crystal; case; functional; remark; lower limit of log10 of the uptake rate on H-covered Ru over that on SiO2 (150 °C); lower limit of log10 of the uptake rate on H-covered Ru over that on SiO2 (250 °C); lower limit of log10 of the uptake rate on H-covered Ru over that on SiO2 (350 °C); upper limit of log10 of the uptake rate on H-covered Ru over that on SiO2 (150 °C); upper limit of log10 of the uptake rate on H-covered Ru over that on SiO2 (250 °C); upper limit of log10 of the uptake rate on H-covered Ru over that on SiO2 (350 °C)
Ru(0001), with a full layer of H in fcc hollows versus amorphous SiO2 with 4.1 OH per nm²; initial uptake of HfCl4 with no inhibitor, precursor at 10 Pa; transition-state theory on r2SCAN+rVV10 (no better than guessing on published processes); "this method missed its lab check on sticking probabilities; first steps on ideal surfaces, not a film's selectivity; one patch of a glass that a learned potential made; the limits are for a further step that takes 1 s or no time; the slab has a lower form; this approach missed its lab check on selectivity"; -15.2; -15.6; -15.7; -11.0; -9.7; -8.8